Calculated properties

Within r²SCAN, Ni4Be3Si [#166] is found to have a ⟨q_Bader⟩(Ni) of -1.24 e, a ⟨q_Bader⟩(Be) of 1.55 e and a ⟨q_Bader⟩(Si) of 0.32 e. Sr4CoFeO8 [#65] was studied in r2SCAN+U, where its ⟨q_Bader⟩(Sr) equals 1.60 e, its ⟨q_Bader⟩(Co) equals 1.73 e, its ⟨q_Bader⟩(Fe) equals 1.97 e and its ⟨q_Bader⟩(O) equals -1.26 e.